DFT results

compound  system  functional  Bader net atomic charge on the reacting Hf atom, transition state [e]  Bader net atomic charge on the reacting W atom, transition state [e]  Bader net atomic charge on the reacting N atom, transition state [e]  Bader net atomic charge on the reacting O atom, transition state [e]  Bader net atomic charge on the reacting H atom, transition state [e]
hydroxylated monoclinic HfO2(-111), with 2.3 terminal OH and 2.3 bridging OH per nm²  reaction O-W(NtBu)2(NMe2)* + H2O → O-W(NtBu)2(OH)* + HNMe2 (co-reactant's ligand exchange; following O-H* + W(NtBu)2(NMe2)2 → O-W(NtBu)2(NMe2)* + HNMe2; the grafted W is bonded to two O of the surface), 1.31 nm² cell  r2SCAN+rVV10  2.71  2.68  -1.22  -1.24  0.62